DFT results

Crystal; System; Theory; Remark; Lowest segregation energy relative to the same kind of site in bulk CoSi2 (negative if bound) [eV]
interstitial O at the Σ11 (113)[1-10] symmetric tilt grain boundary in fluorite CoSi2; 1.07 solute atoms per nm²; DFT-r2SCAN; not checked against measurements; -1.16